Computed values

## O-doped stepped Rh(211) (one dopant atom on the Rh site 2.2 Å below the surface), O relaxes off the site
r2SCAN+rVV10 on rescaled rev-vdW-DF2 geometries results
remark: the same calculation in rev-vdW-DF2 missed its lab check on pure metals; the slab may have a lower magnetic state; metastable, as the impurity lies over 1 eV lower away from the site
substitution energy (O taken from gaseous H2O minus H2, Rh returned to solid Rh): 3.30 eV
segregation energy (from the like site 4.5 Å deep, negative if this site is favored): -0.33 eV

## bare TiN(100) surface, ZrCl4 adsorbed on a full inhibitor layer of butanethiol (bound by BuSH → C4H9S* + ½ H2; 5.6 per nm²), 1.78 nm² cell
rev-vdW-DF2//r2SCAN+rVV10 results
remark: not checked against measurements; the reference layer relaxed to a lower form
molecular adsorption energy (negative if bound): -0.29 eV

## gaseous Nb(NH2)3⁺, doublet, cation of: triamidoniobium
ωB97X-D3(BJ) results
Hirshfeld charge on the Nb atom: 0.97 e
Hirshfeld charge on each amido ligand: 0.01 e
Hirshfeld spin population on the Nb atom: 0.99
Hirshfeld spin population on each amido ligand: 0.00

## (111) twin interface in MnP-type NiSi
r2SCAN results
shortest Ni-Ni distance: 2.59 Å
shortest Ni-Si distance: 2.23 Å
shortest Si-Si distance: 2.27 Å

## hexagonal AlN [P6_3mc], PKA on the N sublattice, wurtzite structure, bonded to 4 Al, 192-atom cell at 0 K, kicked along [-0.79 -0.21 1 -0.34], 40° from pointing at a bonded neighbour, on a line that passes 1.2 Å from the Al atom 1.5 Å ahead
r2SCAN molecular dynamics results
remark: not checked against measurements
threshold displacement energy (for any lasting damage): 28.4 eV
threshold displacement energy (for a Frenkel pair, not necessarily of the struck atom): 28.4 eV

## rock-salt YSb [Fm-3m], r2SCAN structure
HSE06 + Boltzmann transport with a constant mean free path results
remark: the same calculation in r2SCAN missed its lab check; without dispersion, so weakly bound layers or chains may lie too far apart; the mean Hall coefficient's sign depends on the scattering that is assumed
ordinary weak-field Hall coefficient at 295 K (negative if electron-like): -12.9 ×10⁻¹⁰ m³/C

## diamond cubic Si [Fd-3m], vacancy of Si, charge +1, spin 1/2, about D2d symmetry, nucleus: Si with 4 Si at 2.34 to 2.39 Å, 2.35 Å from the atom with the most spin, mean of 8 alike
HSE06 results
remark: the ground state is unsure; may not be the lowest state of this charge; not fully relaxed; not the lowest state that a search found; the isotropic part lacks core polarization
principal ²⁹Si hyperfine value (smallest in size): -4.33 MHz
principal ²⁹Si hyperfine value (middle in size): -5.28 MHz
principal ²⁹Si hyperfine value (largest in size): -12.8 MHz

## hydrogenated amorphous silicon carbon nitride (SiCN:H) with 21 at.% H (model composition Si46N32C26H28), one CH4 molecule, at one cell's bottleneck, in a ring of 7 Si, 2 C and 5 N atoms, centred 0.42 Å from the nearest atom of the undisturbed glass, closest contact H to Si 1.86 Å
r2SCAN on r2SCAN+rVV10 geometries results
remark: not checked against measurements; the glass is a bond-switching model; bonds of the glass change; for the intact gas, which may also react with the glass
barrier to permeation (highest point of the easiest path through the glass, relative to the free gas): 7.03 eV
barrier to diffusion (highest point of the easiest path through the glass, relative to the lowest site): 6.83 eV

## water-solvated [B(HO2)(OH)2] complex, trigonal planar, singlet, ligand bound by 1 O, protonated at O; ligand, in any protonation state: peroxide
B3LYP-D4/C-PCM with no outer waters results
highest harmonic wavenumber: 3803 cm-1

## pristine Ru(0001), reaction HfCl4 → HfCl3* + Cl* at a full inhibitor layer of ethanol (bound by EtOH → C2H5O* + ½ H2; 5.7 per nm²), 1.57 nm² cell, gas at 10 Pa
transition-state theory on optB88-vdW//r2SCAN+rVV10 results
remark: not checked against measurements; a higher saddle may lie on the way; from a constrained structure, not a true saddle; the inhibitors move aside, over an unknown barrier; the top may be a constrained point on the way into the layer; with estimated vibrations
log10 of the net rate per site in s⁻¹, ignoring competing reactions (150 °C): -2.6
log10 of the net rate per site in s⁻¹, ignoring competing reactions (250 °C): -2.3
log10 of the net rate per site in s⁻¹, ignoring competing reactions (350 °C): -2.0

## amorphous SiO2 surface bearing 4.1 OH groups per nm², tricarbonyl(trimethylenemethane)ruthenium adsorbed on a full inhibitor layer of butylphosphonic acid (bound by BuPO3H2 + OH* → PC4H10O3* + H2O; 3.4 per nm²), less one molecule per cell,, 1.45 nm² cell, gas at 10 Pa
transition-state theory on ωB97M-V//r2SCAN+rVV10 results
remark: not checked against measurements; one patch of a glass that a learned potential made; the slab has a lower form; with estimated vibrations
log10 of the equilibrium fractional coverage by the intact molecule, ignoring reactions (250 °C): -6.7

## first intermediate in the aqueous cleavage of the Si-Si bond of SiH(SiH3)2-SiH3 (a cluster model of silicon) by F⁻ with NH4⁺, 3 further explicit waters, etchant at 1 mol/L, its parts already together, associative path; at this point: adduct
ωB97M-V/SMD//B3LYP-D4 results
Si-Si Wiberg bond order (bond to the leaving group): 0.97
intrinsic atomic orbital charge on the central Si: 0.35 e
intrinsic atomic orbital charge on the leaving Si: 0.34 e
Si-F Wiberg bond order (new bond): 0.26